Computed values

- a-InGaZnO4 obtained at a quenching rate of 3 K ps⁻¹, O atom (of those within 4 Å) whose 1s level changes most at interstitial H (charge -1): LAK ΔSCF on r2SCAN geometries (remark: not checked against measurements; a learned potential made the glass; most sites include a lasting rearrangement of the glass; most sites probably have a lower form) O 1s XPS BE shift variability between sites (1 SD, n = 28) 0.42 eV